First-principles data

formula; symmetry; case; method; remark; result
a bilayer of MoSSe (S-Mo-Se from the bottom) on MoSSe (Se-Mo-S from the bottom) in AbA AbA stacking; -; at -2% biaxial strain, sites lettered from the bottom, anions in capitals; r2SCAN+rVV10; not checked against measurements; "energy measured from that of the AbA BcB registry 69.74 meV per unit cell; vertical distance between the nearest atomic planes of adjacent layers 3.700 Å"
otherwise clean AlN(10-10); -; "reaction SiH2Cl2(g) + NH2* → NH(SiH2Cl)* + HCl(g) (exchange with a surface group; the two bonds swap partners) at a surface Al atom, a neighbouring N bears H, 1.23 nm² cell"; RPBE//r2SCAN+rVV10; "not checked against measurements; no saddle was found; the reference surface relaxed to a lower form; the surface rearranged as it relaxed"; activation energy from the adsorbed state 2.47 eV
hexagonal TaB2 (tantalum diboride); P6/mmm; Zr_{Ta}; PBEsol on r2SCAN geometries; not checked against measurements; solution energy of Zr relative to bulk Zr and bulk Ta -1.20 eV
unmodified TiN (100) surface; -; ordered monolayer of the carboxylic acid C13H23F3O2 (R-COOH → RCOO* + ½ H2, R = 12,12,12-trifluorododecyl), 2-molecule cell, 3.2 molecules/nm²; rev-vdW-DF2; "this kind of calculation missed its lab check; such changes were mostly too negative"; overlayer-induced change in work function ΔW 0.86 eV
O vacancy with added NH near the a-Al2O3/a-In3GaZn2O8 interface; -; 0.4 Å into the a-In3GaZn2O8 from interface 1; HISS; "one site in one model; a lower structure may be missing; the passivant doesn't stay bonded at the defect; includes a wider rearrangement of the stack; an unsure charge correction; not checked against measurements"; "E_bind(NH) (relative to the isolated radical, Fermi energy at the VBM of amorphous In3GaZn2O8, positive if exothermic) 9.13 eV; E_bind relative to a free NH radical (EF = EV + Eg/2 in amorphous In3GaZn2O8, positive if exothermic) 2.76 eV"
reaction Al(iPr-amd)* → Al* + iPr-amd* on Al/Cu-terminated θ-CuAl2(101); -; iPr-amd: N,N'-diisopropylacetamidinate; rev-vdW-DF2; "the saddle has no imaginary mode on a rigid slab; the surface itself rearranges"; "transition-state Al–N bond length for the bond being broken 2.78 Å; q_ads(TS), net Bader charge -0.59 e; ΔZPE‡ (forward) -0.02 eV"
glassy Y2Si2O7; -; one He atom, most stable site in a single supercell, center 2.56 Å from the nearest unperturbed host atom, shortest guest–host distance d(He–O) = 2.60 Å; r2SCAN+rVV10; "not checked against measurements; a learned potential made the glass"; "dissolution energy (referenced to the free gas, negative if favorable) 0.04 eV; ZPE term in the dissolution energy 0.04 eV"
monoclinic HfO2; P21/c; Nb on Hf's site next to a vacancy of O, charge 0, spin 1/2, on the O site with 4 Hf at a mean 2.20 Å, about C1 symmetry, nucleus: Nb with 6 O at 2.04 to 2.24 Å, part of the defect and with the most spin; HSE06; "transition-metal guests' couplings missed their lab check; the orbital term is left out, and may be large"; anisotropic hyperfine constant b of ⁹³Nb (A∥ = a + 2b) -92.5 MHz